With r²SCAN+rVV10, we obtain for one H2 molecule in a-Si:H (10% H, H$_{12}$Si$_{108}$ cell) (at one cell's bottleneck, in a ring of 13 Si atoms, centred 1.4 Å from the nearest atom of the undisturbed glass, closest contact H to H 1.62 Å, at the transition state) (remark: a learned potential made the glass; for the intact gas, which may also react with the glass) a net Bader charge on the molecule of -0.05 e, a separation of the bonded atoms in the molecule of 0.744 Å, a Δr$_{max}$ of the host atoms of 0.61 Å and a ΔE$_{strain}$ of the amorphous host of 0.35 eV. With rev-vdW-DF2, we obtain for gaseous GaC12H26NO3 in the saturated vapor over solid Ga2(C11H23NO3)2(Me)2 (C11H23NO3 has SMILES COCCN(CC(C)(C)[O-])CC(C)(C)[O-]) (molecular crystal, space group P-1, 1 formula unit per primitive cell, hypothetical packing copied from the Al analogue) (remark: this method missed its lab check on differences between like compounds; melting and decomposition are ignored; this method overstates metal-organics' vapor pressures, on average over tenfold; this functional's sublimation energies depend on the pseudopotentials) a gas-phase mole fraction at the 1 Torr saturation temperature of 0.79. Calculations on Hf migration by the vacancy mechanism in Ni2Al3 (P-3m1) (starting from Hf on Ni's site and a vacancy of Ni, whose lowest pair has Hf moved to Al's site) with r2SCAN (remark: not checked against measurements; an upper bound; activation energies built on it missed their lab check) yield a barrier to migration parallel to the (001) plane of 2.55 eV, an upper bound on the migration barrier for three-dimensional diffusion of 2.70 eV and a highest transition-state energy among the impurity hops, referenced to the ground-state impurity–vacancy complex of 1.76 eV. With PBEsol on r²SCAN geometries, we obtain for Ga on the C site in Ti$_{3}$SiC$_{2}$ (#194) (remark: not checked against measurements) a Ga impurity formation energy, referenced to bulk Ga and diamond of 4.42 eV. With harmonic transition-state theory on RPBE//rev-vdW-DF2, we obtain for the elementary step Ir(acac)3* + O* → Ir(acac)2* + CH$_{3}$C(O)$_{2}$CHC(CH$_{3}$)O* (acac = acetylacetonate) on Ir(100) (acac: acetylacetonate) (remark: the saddle is only one stage's, and another may be higher; DFT didn't follow the whole path) a log10 of the forward rate constant in s⁻¹ at 200 °C, per site at unit coverages of -5.3, a log10 of the forward rate constant in s⁻¹ at 300 °C, per site at unit coverages of -2.0, a log10 of the forward rate constant in s⁻¹ at 400 °C, per site at unit coverages of 0.3 and a 300 °C reverse rate constant per site at unit coverages, log10(k/s⁻¹) of -8.5. With r²SCAN+rVV10, we obtain for the reaction Mg* + 2 HCl(g) + en(g) → Mg vacancy holding 2 H + MgCl2(en)(g) (en = ethylenediamine) at a top Mg atom (originally bonded to 5 O) on clean MgO(100) surface (1.41 nm² cell) (remark: not checked against measurements) an energy change of the overall reaction per etched atom of -1.26 eV. Calculations on the dissociation of adsorbed SiClF$_{2}$ into adsorbed SiClF and F on the Si/Ti-terminated Ti$_{5}$Si$_{3}$(0001) surface with RPBE//rev-vdW-DF2 (remark: not checked against measurements; the program warned about an electronic state) yield a ΔE$_{r}$ (each adsorbed species calculated separately) of -0.73 eV. Calculations on a freestanding [2$\bar{1}$$\bar{1}$0]-oriented nanowire, 0.58 nm in diameter, of Pd$_{2}$Al$_{3}$ (#164) (7 atoms per repeat, as Al4Pd3, 300 K, current along the wire) with PBEsol + non-self-consistent spin-orbit coupling on rescaled r²SCAN geometries (remark: not checked against measurements) yield a ballistic conductance G$_{b}$ of 4.07 G₀, a conductance per unit cross-section in the ballistic limit of 1.20 ×10¹⁵ S/m², a ballistic conductance per unit area relative to bulk of 2.16 and a conductivity normalised by its bulk value at the same constant τ of 1.49.